Calculated properties

Crystal, Space group, System, Method, Remark, Result
Zr2Pt2Te3Se5, Pm, -, HSE06 hybrid DFT, -, calculated band gap 0.00 eV
(101) ScMo2Al4 surface, I4/mmm, 16.5 Å film, SG4, -, density of states within about 0.2 eV of the Fermi level 0.512 states/eV per atom
RhTeBr, P3m1, "2D sheet, 1 layer", rVV10, doubtful, electron affinity 4.07 eV
Ba2MgZnGe2, C2/m, -, SevenNet-0 (machine-learned potential), -, bulk modulus 34 GPa